Calculated properties

Formula & Symmetry & Method & ε″ (interband, 0.5 eV) & ε″ (interband, 0.75 eV) & ε″ (interband, 1 eV) & ε″ (interband, 1.25 eV) & ε″ (interband, 1.5 eV) & ε″ (interband, 2 eV) \\
\hline
monoclinic ZrIr$_{3}$Si$_{2}$ & C2/m, #12 & r2SCAN & 44 & 31 & 23 & 23 & 22 & 19 \\
cubic Y$_{6}$HfS$_{8}$ & Fm$\bar{3}$m, #225 & r2SCAN & 49 & 24 & 11 & 4.6 & 2.2 & 2.0 \\
orthorhombic Sc$_{3}$Pt$_{4}$Zn$_{4}$ & Immm, #71 & r2SCAN & 84 & 67 & 46 & 42 & 27 & 19 \\
YFeIr & Imma & r2SCAN & 43 & 40 & 44 & 33 & 25 & 21 \\